Computed values

[r2SCAN with a full core hole] amorphous InGaZnO4 generated with a cooling rate of 270 K/ps, O atom (neighbours Zn at 1.93 Å (which has 4 O), Zn at 1.97 Å (5 O), Zn at 2.03 Å (4 O), Zn at 2.03 Å (5 O)), defect-free, quenched sample 3, rearranged to a lower-energy structure, broadened by 1 eV, energy axis aligned to the experimental ZnO peak (remark: such values missed their lab check; a learned potential made the glass): leading-edge position of the O K-edge XAS at σ_abs = 0.25 Mb = 532.65 eV, centroid energy of the O K-edge absorption spectrum between 528 and 548 eV = 538.52 eV, O K-edge NEXAFS peak position (1st of 2) = 535.6 eV, hν at the 2nd of 2 O K-edge absorption maxima = 544.5 eV